Calculated properties

Q: What does DFT-PBEsol give for ZrSe in I41md?
A: The calculated band gap is 0.0 eV.

Task: estimate the r2SCAN+SOC result for HfPdCu(110) surface in P4/mmm (9.5-Å-thick slab).
Answer: calculated band gap 0.0 eV

Task: estimate the HSEsol result for WPtAu(100) surface in P4/nmm (5.5-Å-thick slab).
Answer: calculated band gap 0.0 eV

Q: What does hybrid DFT (HSE06) give for TiSe in Pnma?
A: The calculated band gap is 0.0 eV.